Simulation summary

| Formula | Space group | System | Method | Remark | Result |
|---|---|---|---|---|---|
| bare Pt(110) following chlorine adsorption, 4.6 × 10¹⁴ cm⁻² Cl added | - | reaction 1/2 Cl2(g) → Cl(surface), A = 0.87 nm² per surface cell | rev-vdW-DF2//r²SCAN+rVV10 | r2SCAN+rVV10 missed its lab check; its electronic state is in doubt; r2SCAN+rVV10's magnetism here may be an artefact | coverage-averaged reaction energy, 0 → this coverage -1.99 eV; mean ΔE_rxn from 2.3 nm⁻² up to this coverage -1.98 eV |
| wurtzite AlN with Y on 16.7% of the cation sites | - | (0001) film at -1% biaxial strain, one quasi-random Al40Y8N48 cell | LDA | not checked against measurements | static dielectric tensor component ε11 = ε22 at constant strain (3 ∥ c) 9.40; clamped static relative permittivity along the c axis 11.48 |
| amorphous In-Ga-Zn oxide (In:Ga:Zn = 1:1:4) | - | O atom (bonded to 1 In, 1 Ga and 2 Zn; 3.45 Å from the defect) at interstitial H (charge -1; as H on metal; nearest metals Ga at 1.5 Å, Ga at 2.3 Å, Zn at 2.5 Å, Zn at 3.0 Å and Ga at 3.1 Å) | r²SCAN | such values missed their lab check; a learned potential made the glass; usually not the lowest form at this charge | ¹⁷O quadrupole coupling constant (C_Q) 2.44 MHz; asymmetry ηQ of the quadrupole coupling tensor 0.53 |
| bare cubic TaN(100), distorted | - | surface N atom (bonded to 5 Ta, and to Al of the adsorbate; 0.5 Å below the adsorbate-free surface's top heavy atom) beside intact adsorbed AlMe3, coverage 0.65 per nm² | PBEsol ΔSCF on r²SCAN+rVV10 geometries | its lab check passed, but had no case like this; the thin slab distorts; the surface is metastable, as it has a lower form; the slab is probably too thin, so it may be 0.4 eV off | N 1s binding energy (referenced to the Fermi level, calibrated to one measured line) 397.94 eV; N 1s BE shift from the substrate signal -0.69 eV |
| Ag segregated at the Σ9 (221)[1-10] symmetric tilt grain boundary in bcc Mo | - | 1 solute atom per 0.89 nm² | GGA-PBEsol | only its sign in r2SCAN was checked against measurements | Rice-Wang change in work of separation per solute atom, solute at its most stable site on either fracture surface (negative if embrittling) -1.38 eV |
| single Si atom on freestanding 1L h-BN with one V_N defect | - | the relaxed defect's two sides differ, and one is called the upper | r²SCAN+rVV10 | barely checked against measurements | adsorption energy E_ads at the most favourable site (referenced to the free atom, positive means bound) 4.92 eV; energy relative to an adatom on the pristine sheet (at its deepest site) -4.18 eV |
| the reaction AlHCl* → AlCl* + H* on Rh(111) | - | - | rev-vdW-DF2 | this method missed its lab check; a bond is so stretched that an adsorbate may be little more than its pieces | intrinsic activation energy of the surface step, from the adsorbed reactant 0.02 eV |
| single Pt atom on free-standing monolayer 1H-TaS2 with one S of the top layer substituted by O | - | deposited from above, final relaxed position, 48 atoms in the periodic sheet | rev-vdW-DF2 | - | work function on the adatom side of the sheet 5.81 eV |
| complexation reaction [B(OH)3] + H4SiO4 ⇌ [B(H3SiO4)(OH)2] + H2O in aqueous medium | - | ligand, in any protonation state: silicate | r²SCAN-D4/SMD//B3LYP-D4 with no outer waters | not checked against measurements, and ωB97M-V/SMD's mean absolute error on binding constants is 8.1 log units | logarithmic equilibrium constant log K at 25 °C -1.6 |
| gas-phase dissociative ionization e⁻ + SiMeF → SiF + CH3⁺ + 2 e⁻ | - | - | PBE0-D3(BJ)//ωB97X-D3(BJ) | not checked against measurements | thermodynamic threshold energy at 0 K 13.12 eV |
| Pd2Si | P-62m | (0001) top surface, current in that plane and perpendicular to [11-20], single crystal with fully diffuse surfaces | r²SCAN + a Boltzmann size-effect model | not checked against measurements; its bulk resistivity comes from a calculation that missed its lab check; the phonons aren't converged | thin-film resistivity at 295 K and 5 nm thickness 53.4 uOhm cm; thin-film resistivity at 295 K and 10 nm thickness 38.9 uOhm cm; thin-film resistivity at 295 K and 20 nm thickness 31.4 uOhm cm |
| amorphous Al2O3 with 7.2 OH groups/nm² | - | surface O atom (bonded to 2 H and Al; donating an H bond to Cl; 0.2 Å below the adsorbate-free surface's top heavy atom) beside reacted SiMe3Cl (split into C3H9Si (on O) and Cl (with no bond to the surface)), at a coverage of 0.90/nm² | r²SCAN+rVV10 | one small patch, and a learned potential made the glass; the surface is metastable, as it has a lower form; other products may be lower | shortest O–H bond length 0.97 Å; largest bonded O–H distance 1.02 Å; r(O-Al) 1.89 Å; H···Cl distance as donor D in D–H···Cl 1.87 Å |
| SiCl2SiCl3(ads) → SiCl3(ads) + SiCl2(ads) on Mo3Si(110) with Si termination | - | - | optB88-vdW//rev-vdW-DF2 | the same calculation in rev-vdW-DF2 missed its lab check | intrinsic activation energy of the surface step, from the adsorbed reactant 0.43 eV |
| Si–Si bond cleavage in the silicon cluster model Si(SiH3)2(OH)-SiH3 by OH⁻ in the presence of N(CH3)4⁺ in aqueous solution | - | 3 extra explicit H2O, [preassociated etchant] = 1 M, associative mechanism | B3LYP-D4/C-PCM | this method missed its lab check | free energy rise between the two structures that determine the ωB97M-V barrier (25 °C) 63.4 kJ/mol |
| 3C-SiC crystal (F-43m) with 1.5×10²¹ aluminum atoms per cubic centimeter incorporated on 3.12% of its silicon sites | - | periodic dopants in the neutral charge state, lattice vectors of the r2SCAN-relaxed undoped host, spin-orbit effects omitted | LAK on r²SCAN geometries | not checked against measurements | valence band maximum relative to the Fermi level 0.140 eV; CBM position above EF 2.252 eV |
| Si | Fd-3m, No. 227 | ordered alloy with As substituting for 1 of 32 Si atoms, neutral Si31As supercell, space group I-43m, uniaxial tension along [111], all other stress components relaxed | r²SCAN | run without spin, though a magnetic state lies lower at the highest stress | d(Si–As) of the most stretched bond at tensile strain ε = 20% 3.812 Å |
| Ge(100)-(2×1) with two H per dimer, one on each dimer atom | - | reaction Ge-H* + SiH4 → Ge-SiH3* + H2, slab cell with a surface area of 1.28 nm² | ωB97M-V//r²SCAN+rVV10 with a CCSD(T) cluster correction | r2SCAN+rVV10 missed its lab check on barriers; other bonds change too | transition-state level, with the zero of energy at the separated reactants 2.04 eV |
| O vacancy with added N near the amorphous Al2O3/amorphous InGaZn4O7 interface | - | at a depth of 1.9 Å in amorphous Al2O3 from interface 1 | HSE | one site in one model | net spin moment, q = -1 0.00 Bohr magnetons; d(N–Al), shortest bond of the N atom, q = -1 1.807 Å; net atomic charge on the N atom from IAO population analysis, charge state -1 -1.16 e |
| gaseous Ge(O)H | - | name: hydridooxogermanium | ωB97M-V//ωB97X-D3(BJ) | not checked against measurements | IE_ad (rearranged cation structure) 5.41 eV; EA (vertical) 2.01 eV; AEA 2.19 eV; VDE of the anion 2.25 eV |
| CF2/hydroxylated m-HfO2(-111), OH density 2.3 nm⁻² terminal and 2.3 nm⁻² bridging | - | intact molecule, surface coverage 0.76 nm^-2 | rev-vdW-DF2//r²SCAN+rVV10 | not checked against measurements; at best metastable, as a reacted form is lower in r2SCAN+rVV10; a bond of the surface opens | Ead (negative values indicate attraction to the surface) -1.45 eV |
| CH3CH2C(C)(O)CHCC* on Ru(10-15) | - | - | RPBE//rev-vdW-DF2 | the same calculation in rev-vdW-DF2 missed its lab check | formation energy relative to CH4(g), H2O(g) and H2(g) 8.46 eV |
| N_O point defect in Pca21-Hf0.5Zr0.5O2, located at the 90° domain wall (head-to-tail configuration, wall plane (011)) | - | a twin that exchanges b and c, by the operation (a,c,b), cations ordered in planes that alternate along a, charge -1, defect at (0.25, 0.75, 0.75) of the non-polar parent's cell, 3-fold O site, one defect per 75 Å² of wall | HSE06 on r²SCAN+rVV10 geometries | not checked against measurements; the periodic cell distorts the wall's potential step; the wall slides freely from some places; uncorrected for its images' field, which can attract the wall | defect-to-DW binding energy (positive means attraction) 0.130 eV |
| amorphous InGaZnO_x (In/Ga/Zn molar ratio 1/1/2) | - | O atom (bonded to 3 In and 1 Zn; to 2 In and 2 Zn without the defect; 2.08 Å from the defect) at an O vacancy holding one H (charge -1; as H on metal; the missing O was bonded to 1 In, 1 Ga and 2 Zn; nearest metals Zn at 2.0 Å, Ga at 2.0 Å, In at 2.1 Å, Zn at 2.3 Å and Zn at 3.4 Å) | HSE06 on r²SCAN geometries | such values missed their lab check; a learned potential made the glass; it may ionize in a larger cell; metals trap two of the electrons, and in HSE06 such forms are almost never as stable as charge +1 | ¹⁷O quadrupole coupling constant (C_Q) 1.62 MHz |
| NbC | Fm-3m | Al on C's site | PBEsol on r²SCAN geometries | not checked against measurements; the ideal crystal is unstable in this method | solution energy of Al relative to bulk Al and diamond 4.50 eV |